| Compound | System | Theory | Remark | ΔBE(Hf 4f7/2) vs. Hf bound to 4 N in Hf(NMe2)4(g) [eV] |
|---|---|---|---|---|
| hydroxylated monoclinic HfO2(001), with 7.6 bridging OH per nm² | Hf atom (in C6H18HfN3; bonded to 3 N, and to 3 O of the surface) of the adsorbed product of the step O-H* + Hf(NMe2)4 → O-Hf(NMe2)3* + HNMe2, coverage 0.95 per nm² | PBEsol ΔSCF on r²SCAN+rVV10 geometries | not checked against measurements; the product may have lower forms; less sure for a transition metal in a compound | 0.31 |